Simulation summary

clean Si(001)-2×1, strained by −3.0% in its plane, reaction SiH2Cl2(g) → SiH2Cl* + Cl* (dissociative adsorption; the two halves go to the two atoms of one dimer) at whichever two nearby dimer atoms give the lowest path (bare Si and bare Si), 2.22 nm² cell
functional: transition-state theory on r²SCAN+rVV10
remark: this method missed its lab check on barriers
log10 of the rate constant of crossing the barrier in s⁻¹ (from the adsorbed state, 800 °C): 11.4
log10 of the rate constant of crossing the barrier in s⁻¹ (from the adsorbed state, 1000 °C): 11.5

otherwise H-passivated Si(110) surface, reaction Ge2H6(g) → GeH3* + GeH3* (dissociative adsorption) at two bonded surface atoms (bare Ge and bare Ge), 1.25 nm² slab cell
functional: transition-state theory on HSE06-D3(BJ)//r²SCAN+rVV10 with a CCSD(T) cluster correction
remark: r2SCAN+rVV10 missed its lab check on barriers
log10 of the rate constant of crossing the barrier in s⁻¹ (from the adsorbed state, 800 °C): 8.6
log10 of the rate constant of crossing the barrier in s⁻¹ (from the adsorbed state, 1000 °C): 9.2

α-cristobalite SiO2(101) with 4.9 single silanols per nm², reaction O-H* + SiMe3(OEt) → O-SiMe2(OEt)* + CH4 (first ligand exchange), 1.63 nm² cell
functional: transition-state theory on rev-vdW-DF2//r²SCAN+rVV10
remark: r2SCAN+rVV10 missed its lab check on barriers
log10 of the rate constant of crossing the barrier in s⁻¹ (from the adsorbed state, 100 °C): -13.0
log10 of the rate constant of crossing the barrier in s⁻¹ (from the adsorbed state, 200 °C): -7.8
log10 of the rate constant of crossing the barrier in s⁻¹ (from the adsorbed state, 300 °C): -4.4
log10 of the rate constant of crossing the barrier in s⁻¹ (from the adsorbed state, 400 °C): -2.0